Simulation summary

According to r²SCAN+rVV10, initially clean Mo(110) after adsorption of 7.2 N atoms per nm² (lateral cell area of 0.84 nm²) (remark: from a provisional projection) has a mean N-Mo ICOHP for added N bonded to 3 Mo of -5.59 eV and an average covalent bond order ICOBI between N and Mo for newly added N bonded to 3 Mo of 0.83.